First-principles data

## In₂AlN₃ [Imm2]
r2SCAN+rVV10 results
bulk modulus: 164 GPa

## cubic hafnium pyrovanadate [Pa3̄]
r²SCAN results
bulk modulus: 79 GPa

## TaNb2Mo2 [Cmcm]
r²SCAN results
bulk modulus: 217 GPa

## ScIn₃S₆ [Pm]
r2SCAN+rVV10 results
bulk modulus: 40 GPa

## BeAl₂GeN₄ [I4̄2m]
r²SCAN results
bulk modulus: 206 GPa

## CeRhCd [Cmcm]
r²SCAN results
bulk modulus: 78 GPa

## B2 ScRu [Pm-3m]
GGA-PBEsol results
bulk modulus: 157 GPa

## rhenium tetraphosphide [P1̄]
r²SCAN results
bulk modulus: 167 GPa

## In7RhAs8S32 [I-4]
r2SCAN+rVV10 results
bulk modulus: 23 GPa

## Ni₄AlGe₃ [Cm]
r²SCAN results
bulk modulus: 155 GPa

## Ca₂Ni₃O₈ [C2/m]
r²SCAN results
bulk modulus: 147 GPa

## Zr₃V₃C [Fd3̄m]
r²SCAN results
bulk modulus: 110 GPa

## PrThCo4 [R3m]
r²SCAN results
bulk modulus: 94 GPa

## Co₄Ni₃ [R3̄m]
r²SCAN results
bulk modulus: 224 GPa

## L10 PdCd
r²SCAN results
bulk modulus: 129 GPa

## Cu₄Al [P2₁3]
r²SCAN results
bulk modulus: 146 GPa